Q: What does DFT (r2SCAN) give for Tb2S3 (Pnma) (at 300 K)?
A: The v$_{median}$ of heat carriers along the axis of largest κ is 1.7 km/s and the median phonon lifetime (heat-carrying modes, κ$_{max}$ direction) is 7.4 ps.

Task: estimate the r²SCAN+rVV10 result for CaBi$_{2}$Se$_{4}$ (R$\bar{3}$m) (at 300 K).
Answer: median speed of the phonons responsible for heat conduction along the hardest heat-flow direction 1.1 km/s and median lifetime of phonons carrying heat along the worst-conducting direction 110 ps

Task: estimate the r²SCAN+rVV10 result for CrSeS (P6$_{3}$mc) (at 300 K).
Answer: v$_{median}$ of heat carriers along the axis of largest κ 2.5 km/s and median phonon lifetime (heat-carrying modes, κ$_{max}$ direction) 26 ps

Task: estimate the r²SCAN+rVV10 result for CmHCl$_{2}$ (R3m) (at 300 K).
Answer: median speed of the phonons responsible for heat conduction along the hardest heat-flow direction 1.2 km/s and median lifetime of phonons carrying heat along the worst-conducting direction 51 ps

Task: estimate the DFT (r2SCAN) result for SrAs2O6 (P63/mcm) (at 600 K).
Answer: median speed of the phonons responsible for heat conduction along the hardest heat-flow direction 2.4 km/s and median lifetime of phonons carrying heat along the worst-conducting direction 8.6 ps

Q: What does r²SCAN+U give for SrMn$_{4}$O$_{8}$ (C2/m) (at 300 K)?
A: The v$_{median}$ of heat carriers along the axis of largest κ is 4.2 km/s and the median phonon lifetime (heat-carrying modes, κ$_{max}$ direction) is 3.7 ps.

Q: What does r²SCAN+rVV10 give for KZnAs (P63/mmc) (at 300 K)?
A: The v$_{median}$ of heat carriers along the axis of largest κ is 2.2 km/s and the median phonon lifetime (heat-carrying modes, κ$_{max}$ direction) is 9.2 ps.

Q: What does DFT (r2SCAN) give for Bi$_{2}$MgS$_{4}$ (C2/m) (at 300 K)?
A: The v$_{median}$ of heat carriers along the axis of largest κ is 1.5 km/s and the median phonon lifetime (heat-carrying modes, κ$_{max}$ direction) is 7.2 ps.